According to transition-state theory on r2SCAN+rVV10, the reaction [C6H5O3P]H* + Ru(EtCp)2 → [C6H5O3P]Ru(EtCp)* + EtCpH (Ru(EtCp)2 = bis(ethylcyclopentadienyl)ruthenium) at a full inhibitor layer of phenylphosphonic acid (bound by PhPO3H2 + OH* → PC6H6O3* + H2O; 3.4 per nm²), less one molecule per cell, on amorphous SiO2 film surface with an areal OH density of 4.1/nm² (supercell area 1.45 nm², p_gas = 10 Pa) (remark: not checked against measurements; an unconfirmed saddle; one patch of a glass that a learned potential made; the separated products may be too high; the slab has a lower form; with estimated vibrations) has a log10(r_net / s⁻¹) per site at 150 °C, competing reactions neglected of -25.0, a log10(r_net / s⁻¹) per site at 250 °C, competing reactions neglected of -20.8 and a log10(r_net / s⁻¹) per site at 350 °C, competing reactions neglected of -18.0.

At the transition-state theory on optB88-vdW//r2SCAN+rVV10 level, the reaction F* + Hf(NMe2)4 → NMe2* + HfF(NMe2)3 (Hf(NMe2)4 = tetrakis(dimethylamido)hafnium) on F-terminated TiN(111) (a full F monolayer on the sites of the next N layer) (supercell area 0.93 nm², p_gas = 10 Pa) (remark: r2SCAN+rVV10 missed its lab check on sticking probabilities; crowded by its periodic images; the product isn't quite the equation's; the saddle may be that of another motion) shows a log10(r_net / s⁻¹) per site at 150 °C, competing reactions neglected of -15.9, a log10(r_net / s⁻¹) per site at 250 °C, competing reactions neglected of -13.9, a log10(r_net / s⁻¹) per site at 350 °C, competing reactions neglected of -12.5 and a log10(r_net / s⁻¹) per site at 450 °C, competing reactions neglected of -11.5.

At the transition-state theory on HSE06-D3(BJ)//r2SCAN+rVV10 level, the reaction Ru(dmbd)(CO)2* + H2 → RuH(dmbd)(CO)2* + H* (with that H on an atom that held the fragment) on amorphous MoO3 with 4.1 OH per nm² (a model of molybdenum's native oxide), carrying the product of Ru(dmbd)(CO)3 → Ru(dmbd)(CO)2* + CO (supercell area 1.46 nm², p_gas = 10 Pa) (remark: not checked against measurements; a structure isn't fully relaxed; from a constrained structure, not a true saddle; its electronic state is in doubt; one patch of a glass that a learned potential made; the adsorbed and transition states count from slightly different forms of the surface; the precursor's own reaction is doubtful; the product can fall back, so it assumes a further step that takes 1 s; the reference surface relaxed to a lower form; with estimated vibrations) shows a log10(r_net / s⁻¹) per site at 150 °C, competing reactions neglected of -4.6, a log10(r_net / s⁻¹) per site at 250 °C, competing reactions neglected of -3.2, a log10(r_net / s⁻¹) per site at 350 °C, competing reactions neglected of -3.6 and a log10(r_net / s⁻¹) per site at 450 °C, competing reactions neglected of -4.6.

At the transition-state theory on rev-vdW-DF2//r2SCAN+rVV10 level, the reaction O-[C3H9Si]* + HfCp(OMe)3 → O-Hf(C5H5)(OMe)2* + [C3H9Si]OMe (HfCp(OMe)3 = (cyclopentadienyl)trimethoxohafnium) at a full inhibitor layer of (dimethylamino)trimethylsilane (bound by SiMe3(NMe2) + H* → SiC3H9* + C2H7N; 2.5 per nm²), less one molecule per cell, on amorphous HfO2 film surface with an areal OH density of 6.7/nm² (supercell area 1.19 nm², p_gas = 10 Pa) (remark: not checked against measurements; from a constrained structure, not a true saddle; one patch of a glass that a learned potential made; with estimated vibrations) shows a log10(r_net / s⁻¹) per site at 150 °C, competing reactions neglected of -7.9, a log10(r_net / s⁻¹) per site at 250 °C, competing reactions neglected of -7.6 and a log10(r_net / s⁻¹) per site at 350 °C, competing reactions neglected of -7.4.

At the transition-state theory on optB88-vdW//r2SCAN+rVV10 level, the reaction [C8H17S]* + Hf(NMe2)4 → NMe2* + [C8H17S]Hf(NMe2)3 (Hf(NMe2)4 = tetrakis(dimethylamido)hafnium) at a full inhibitor layer of 1-octanethiol (bound by OctSH → C8H17S* + ½ H2; 5.7 per nm²), less one molecule per cell, on bare Ru(0001) (1.57 nm² cell, gas at 10 Pa) (remark: not checked against measurements; from a constrained structure, not a true saddle; the final products' energy is unknown; the reference layer relaxed to a lower form; with estimated vibrations) shows a log10(r_net / s⁻¹) per site at 150 °C, competing reactions neglected of -55.0, a log10(r_net / s⁻¹) per site at 250 °C, competing reactions neglected of -45.8 and a log10(r_net / s⁻¹) per site at 350 °C, competing reactions neglected of -39.5.

At the transition-state theory on optB88-vdW//r2SCAN+rVV10 level, the reaction C2H5S* + H2O → C2H6S + OH* at a full inhibitor layer of diethyl sulfide (bound by Et2S → C2H5S* + C2H5*; 2.7 per nm²) on W(110) (clean surface) (supercell area 1.48 nm², p_gas = 10 Pa) (remark: r2SCAN+rVV10 missed its lab check on layers' densities and losses; the loss may only thin the layer; the reference surface relaxed to a lower form) shows a log10(r_net / s⁻¹) per site at 150 °C, competing reactions neglected of -12.5, a log10(r_net / s⁻¹) per site at 250 °C, competing reactions neglected of -9.1, a log10(r_net / s⁻¹) per site at 350 °C, competing reactions neglected of -6.8 and a log10(r_net / s⁻¹) per site at 450 °C, competing reactions neglected of -5.1.

According to transition-state theory on r2SCAN+rVV10, the reaction RuCpEt(CO)2 → RuC9H10O2* (in which its C bonds to the surface's N; RuCpEt(CO)2 = dicarbonyl(cyclopentadienyl)(ethyl)ruthenium) on bare cubic TaN(100), distorted (supercell area 1.54 nm², p_gas = 10 Pa) (remark: this method missed its lab check on sticking probabilities; a structure isn't fully relaxed; the ideal slab's distortion is peculiar to this cell; the product can fall back, so it assumes a further step that takes 1 s; with estimated vibrations) has a log10(r_net / s⁻¹) per site at 150 °C, competing reactions neglected of -0.9, a log10(r_net / s⁻¹) per site at 250 °C, competing reactions neglected of -0.7, a log10(r_net / s⁻¹) per site at 350 °C, competing reactions neglected of -0.6 and a log10(r_net / s⁻¹) per site at 450 °C, competing reactions neglected of -0.5.

At the transition-state theory on r2SCAN+rVV10 level, the reaction Hf(NMe2)4 → C8H23HfN4* + H* (by C-H scission; Hf(NMe2)4 = tetrakis(dimethylamido)hafnium) at a full inhibitor layer of butanethiol (bound by BuSH → C4H9S* + H*; 4.4 per nm²), less one molecule per cell, on bare Pnma-NiSi(010) (b < a, c) (supercell area 1.13 nm², p_gas = 10 Pa) (remark: not checked against measurements; a product has no bond to the surface, and might desorb; assumes that the H is carried off; crowded by its periodic images; the inhibitors move aside, over an unknown barrier; the reference layer relaxed to a lower form; the slab has a lower form; with estimated vibrations) shows a log10(r_net / s⁻¹) per site at 150 °C, competing reactions neglected of -23.1, a log10(r_net / s⁻¹) per site at 250 °C, competing reactions neglected of -20.3 and a log10(r_net / s⁻¹) per site at 350 °C, competing reactions neglected of -18.3.